Relaxed structures from a DFT study of an SnS-type monolayer of PbSnSSe (Sn and S above, Pb and Se below)

They can include metastable forms, forms that only their symmetry keeps from distorting, and reference structures, such as a clean host or a free molecule. Many lattices were held, and may come from another functional.

A free-standing sheet (1 Pb, 1 S, 1 Se and 1 Sn atoms), relaxed in r2SCAN+rVV10 with the lattice free:
4
Lattice="4.4213 0 0 0 4.1648 0 0 0 17" pbc="T T F"
Pb 2.447 2.082 7.037
Se 0.084 0 7.283
S 2.205 2.082 9.682
Sn 0.489 0 9.962

A free-standing sheet (1 Pb, 1 S, 1 Se and 1 Sn atoms), relaxed in r2SCAN+rVV10:
4
Lattice="4.4213 0 0 0 4.1648 0 0 0 17" pbc="T T F"
Pb 2.412 2.082 7.089
Se 0.201 0 7.238
S 2.412 2.082 9.727
Sn 0.201 0 9.911

A free-standing sheet (1 Pb, 1 S, 1 Se and 1 Sn atoms), relaxed in r2SCAN+rVV10:
4
Lattice="4.4213 0 0 0 4.1648 0 0 0 17" pbc="T T F"
Pb 2.446 2.082 7.037
Se 0.084 0 7.283
S 2.205 2.082 9.682
Sn 0.49 0 9.963

A free-standing sheet (1 Pb, 1 S, 1 Se and 1 Sn atoms), relaxed in r2SCAN+rVV10:
4
Lattice="4.4213 0 0 0 4.1648 0 0 0 17" pbc="T T F"
Se 0.85 0 6.816
Pb 2.643 2.082 7.507
Sn 0.115 0 9.564
S 1.617 2.082 10.113

A free-standing sheet (1 Pb, 1 S, 1 Se and 1 Sn atoms), relaxed in r2SCAN+rVV10 with the lattice free:
4
Lattice="4.2409 0 0 0 4.2409 0 0 0 17" pbc="T T F"
Pb 2.313 2.12 7.057
Se 0.193 0 7.26
S 2.313 2.12 9.708
Sn 0.193 0 9.94

A free-standing sheet (1 Pb, 1 S, 1 Se and 1 Sn atoms), relaxed in r2SCAN+rVV10 with the lattice free:
4
Lattice="4.2746 0.0271 0 0.0271 4.2746 0 0 0 17" pbc="T T F"
Pb 2.346 2.153 7.046
Se 0.158 4.212 7.272
S 2.234 2.041 9.695
Sn 0.369 0.176 9.952

A free-standing sheet (1 Pb, 1 S, 1 Se and 1 Sn atoms), relaxed in r2SCAN+rVV10:
4
Lattice="4.4213 0 0 0 4.1648 0 0 0 17" pbc="T T F"
Pb 2.412 2.076 7.059
Se 0.201 4.087 7.266
S 2.412 1.919 9.7
Sn 0.201 0.248 9.941

A free-standing sheet (1 Pb, 1 S, 1 Se and 1 Sn atoms), relaxed in r2SCAN+rVV10 while held at one point of the path of reversal:
4
Lattice="4.4213 0 0 0 4.1648 0 0 0 17" pbc="T T F"
Pb 2.421 2.082 7.081
Se 0.177 0 7.239
S 2.288 2.082 9.725
Sn 0.339 0 9.92

A free-standing sheet (1 Pb, 1 S, 1 Se and 1 Sn atoms), relaxed in r2SCAN+rVV10 while held at one point of the path of reversal:
4
Lattice="4.4213 0 0 0 4.1648 0 0 0 17" pbc="T T F"
Pb 2.423 2.091 7.046
Se 0.16 0.048 7.233
S 2.301 2.177 9.691
Sn 0.341 4.013 9.911

A free-standing sheet (1 Pb, 1 S, 1 Se and 1 Sn atoms), relaxed in r2SCAN+rVV10:
4
Lattice="4.4213 0 0 0 4.1648 0 0 0 17" pbc="T T F"
Pb 2.376 2.082 7.037
Se 0.318 0 7.283
S 2.618 2.082 9.683
Sn 4.334 0 9.963

A free-standing sheet (1 Pb, 1 S, 1 Se and 1 Sn atoms), relaxed in r2SCAN with the lattice free:
4
Lattice="4.4828 0 0 0 4.1729 0 0 0 17" pbc="T T F"
Pb 2.509 2.086 7.053
Se 0.073 0 7.287
S 2.21 2.086 9.694
Sn 0.506 0 9.966

A free-standing sheet (1 Pb, 1 S, 1 Se and 1 Sn atoms), relaxed in r2SCAN:
4
Lattice="4.4828 0 0 0 4.1729 0 0 0 17" pbc="T T F"
Pb 2.445 2.086 7.1
Se 0.204 0 7.228
S 2.445 2.086 9.734
Sn 0.204 0 9.9

A free-standing sheet (1 Pb, 1 S, 1 Se and 1 Sn atoms), relaxed in r2SCAN:
4
Lattice="4.4828 0 0 0 4.1729 0 0 0 17" pbc="T T F"
Pb 2.509 2.086 7.052
Se 0.072 0 7.288
S 2.21 2.086 9.693
Sn 0.507 0 9.967

A free-standing sheet (1 Pb, 1 S, 1 Se and 1 Sn atoms), relaxed in r2SCAN with the lattice free:
4
Lattice="4.2625 0 0 0 4.2625 0 0 0 17" pbc="T T F"
Pb 2.325 2.131 7.066
Se 0.194 0 7.249
S 2.325 2.131 9.716
Sn 0.194 0 9.931

A free-standing sheet (1 Pb, 1 S, 1 Se and 1 Sn atoms), relaxed in r2SCAN with the lattice free:
4
Lattice="4.3018 0.0311 0 0.0311 4.3018 0 0 0 17" pbc="T T F"
Pb 2.37 2.176 7.053
Se 0.16 4.236 7.263
S 2.239 2.045 9.701
Sn 0.378 0.184 9.944

A free-standing sheet (1 Pb, 1 S, 1 Se and 1 Sn atoms), relaxed in r2SCAN:
4
Lattice="4.4828 0 0 0 4.1729 0 0 0 17" pbc="T T F"
Pb 2.445 2.088 7.072
Se 0.204 4.094 7.254
S 2.445 1.905 9.708
Sn 0.204 0.259 9.927

A free-standing sheet (1 Pb, 1 S, 1 Se and 1 Sn atoms), relaxed in r2SCAN while held at one point of the path of reversal:
4
Lattice="4.4828 0 0 0 4.1729 0 0 0 17" pbc="T T F"
Pb 2.42 2.086 7.094
Se 0.196 0 7.227
S 2.335 2.086 9.735
Sn 0.347 0 9.906

A free-standing sheet (1 Pb, 1 S, 1 Se and 1 Sn atoms), relaxed in r2SCAN while held at one point of the path of reversal:
4
Lattice="4.4828 0 0 0 4.1729 0 0 0 17" pbc="T T F"
Pb 2.453 2.089 7.057
Se 0.166 0.058 7.224
S 2.344 2.214 9.696
Sn 0.334 3.984 9.901

A free-standing sheet (1 Pb, 1 S, 1 Se and 1 Sn atoms), relaxed in r2SCAN:
4
Lattice="4.4828 0 0 0 4.1729 0 0 0 17" pbc="T T F"
Pb 2.382 2.086 7.044
Se 0.335 0 7.277
S 2.68 2.086 9.685
Sn 4.384 0 9.956

A free-standing sheet (1 Pb, 1 S, 1 Se and 1 Sn atoms), relaxed in PBEsol with the lattice free:
4
Lattice="4.3112 0 0 0 4.1784 0 0 0 17" pbc="T T F"
Pb 2.355 2.089 7.114
Se 0.124 0 7.212
S 2.199 2.089 9.766
Sn 0.417 0 9.908

A free-standing sheet (1 Pb, 1 S, 1 Se and 1 Sn atoms), relaxed in PBEsol:
4
Lattice="4.3113 0 0 0 4.1784 0 0 0 17" pbc="T T F"
Pb 2.352 2.089 7.129
Se 0.196 0 7.18
S 2.352 2.089 9.776
Sn 0.196 0 9.871

A free-standing sheet (1 Pb, 1 S, 1 Se and 1 Sn atoms), relaxed in PBEsol:
4
Lattice="4.3113 0 0 0 4.1784 0 0 0 17" pbc="T T F"
Pb 2.355 2.089 7.113
Se 0.123 0 7.212
S 2.199 2.089 9.766
Sn 0.417 0 9.909

A free-standing sheet (1 Pb, 1 S, 1 Se and 1 Sn atoms), relaxed in PBEsol with the lattice free:
4
Lattice="4.215 0 0 0 4.215 0 0 0 17" pbc="T T F"
Pb 2.299 2.108 7.117
Se 0.192 0 7.186
S 2.299 2.108 9.771
Sn 0.192 0 9.882

A free-standing sheet (1 Pb, 1 S, 1 Se and 1 Sn atoms), relaxed in PBEsol with the lattice free:
4
Lattice="4.2376 0.0192 0 0.0192 4.2376 0 0 0 17" pbc="T T F"
Pb 2.319 2.127 7.107
Se 0.168 4.194 7.195
S 2.231 2.039 9.761
Sn 0.329 0.137 9.892

A free-standing sheet (1 Pb, 1 S, 1 Se and 1 Sn atoms), relaxed in PBEsol:
4
Lattice="4.3113 0 0 0 4.1784 0 0 0 17" pbc="T T F"
Pb 2.352 2.084 7.111
Se 0.196 4.121 7.194
S 2.352 1.959 9.762
Sn 0.196 0.193 9.888

A free-standing sheet (1 Pb, 1 S, 1 Se and 1 Sn atoms), relaxed in PBEsol while held at one point of the path of reversal:
4
Lattice="4.3113 0 0 0 4.1784 0 0 0 17" pbc="T T F"
Pb 2.362 2.09 7.094
Se 0.151 0.007 7.167
S 2.221 2.103 9.746
Sn 0.361 4.156 9.864

A free-standing sheet (1 Pb, 1 S, 1 Se and 1 Sn atoms), relaxed in PBEsol:
4
Lattice="4.3113 0 0 0 4.1784 0 0 0 17" pbc="T T F"
Pb 2.348 2.089 7.103
Se 0.268 0 7.201
S 2.504 2.089 9.755
Sn 4.286 0 9.897

A free-standing sheet (1 Pb, 1 S, 1 Se and 1 Sn atoms), relaxed in LDA with the lattice free:
4
Lattice="4.2585 0 0 0 4.1395 0 0 0 17" pbc="T T F"
Pb 2.323 2.07 7.106
Se 0.122 0 7.235
S 2.185 2.07 9.747
Sn 0.403 0 9.912

A free-standing sheet (1 Pb, 1 S, 1 Se and 1 Sn atoms), relaxed in LDA:
4
Lattice="4.2585 0 0 0 4.1395 0 0 0 17" pbc="T T F"
Pb 2.323 2.07 7.122
Se 0.194 0 7.204
S 2.323 2.07 9.758
Sn 0.194 0 9.879

A free-standing sheet (1 Pb, 1 S, 1 Se and 1 Sn atoms), relaxed in LDA:
4
Lattice="4.2585 0 0 0 4.1395 0 0 0 17" pbc="T T F"
Pb 2.323 2.07 7.106
Se 0.122 0 7.235
S 2.185 2.07 9.747
Sn 0.403 0 9.913

A free-standing sheet (1 Pb, 1 S, 1 Se and 1 Sn atoms), relaxed in LDA with the lattice free:
4
Lattice="4.174 0 0 0 4.174 0 0 0 17" pbc="T T F"
Pb 2.277 2.087 7.11
Se 0.19 0 7.212
S 2.277 2.087 9.752
Sn 0.19 0 9.889

A free-standing sheet (1 Pb, 1 S, 1 Se and 1 Sn atoms), relaxed in LDA with the lattice free:
4
Lattice="4.1926 0.0167 0 0.0167 4.1926 0 0 0 17" pbc="T T F"
Pb 2.292 2.102 7.101
Se 0.163 4.149 7.22
S 2.214 2.024 9.743
Sn 0.319 0.129 9.898

A free-standing sheet (1 Pb, 1 S, 1 Se and 1 Sn atoms), relaxed in LDA:
4
Lattice="4.2585 0 0 0 4.1395 0 0 0 17" pbc="T T F"
Pb 2.323 2.063 7.105
Se 0.194 4.081 7.219
S 2.323 1.953 9.744
Sn 0.194 0.182 9.895

A free-standing sheet (1 Pb, 1 S, 1 Se and 1 Sn atoms), relaxed in LDA while held at one point of the path of reversal:
4
Lattice="4.2585 0 0 0 4.1395 0 0 0 17" pbc="T T F"
Pb 2.332 2.07 7.085
Se 0.144 0 7.196
S 2.199 2.07 9.724
Sn 0.358 4.139 9.873

A free-standing sheet (1 Pb, 1 S, 1 Se and 1 Sn atoms), relaxed in LDA:
4
Lattice="4.2585 0 0 0 4.1395 0 0 0 17" pbc="T T F"
Pb 2.323 2.07 7.097
Se 0.265 0 7.225
S 2.461 2.07 9.737
Sn 4.242 0 9.903

A free-standing sheet (4 Pb, 4 S, 4 Se and 4 Sn atoms), loosely relaxed in r2SCAN+rVV10:
16
Lattice="8.8426 0 0 0 8.3296 0 0 0 17" pbc="T T F"
Pb 2.491 2.128 7.073
Pb 6.992 2.128 7.073
Pb 2.571 6.293 7.073
Pb 6.913 6.292 7.073
Se 4.744 0.143 7.231
Se 4.739 4.116 7.229
Se 0.322 4.308 7.232
Se 0.318 8.281 7.228
S 2.227 2.127 9.727
S 7.255 2.13 9.727
S 2.834 6.295 9.727
S 6.648 6.292 9.727
Sn 0.319 0.244 9.926
Sn 0.32 4.01 9.929
Sn 4.74 4.41 9.927
Sn 4.741 8.176 9.929

A free-standing sheet (4 Pb, 4 S, 4 Se and 4 Sn atoms), loosely relaxed in r2SCAN+rVV10:
16
Lattice="8.8426 0 0 0 8.3296 0 0 0 17" pbc="T T F"
Pb 6.699 2.019 7.023
Pb 2.277 6.184 7.023
Pb 2.36 2.03 7.06
Pb 6.781 6.195 7.06
Se 0.099 3.974 7.236
Se 4.52 8.139 7.236
Se 4.692 4.145 7.279
Se 0.27 8.31 7.279
S 6.655 1.773 9.671
S 2.674 2.072 9.711
S 2.233 5.938 9.671
S 7.095 6.236 9.712
Sn 4.529 0.162 9.926
Sn 0.108 4.327 9.926
Sn 8.66 0.021 9.964
Sn 4.239 4.187 9.964
